First-principles data

scalar-relativistic ωB97M-V gives the isolated neutral Be–Mg diatomic system (lowest electronic state found, head-on collision, by centre-of-mass energy) (remark: not checked against measurements) a minimum internuclear distance at a collision energy of 1 eV of 2.176 angstrom, a minimum internuclear distance at a collision energy of 3 eV of 1.816 angstrom, a minimum internuclear distance at a collision energy of 10 eV of 1.301 angstrom, a minimum internuclear distance at a collision energy of 30 eV of 0.888 angstrom, a minimum internuclear distance at a collision energy of 100 eV of 0.604 angstrom and a minimum internuclear distance at a collision energy of 300 eV of 0.4049 angstrom.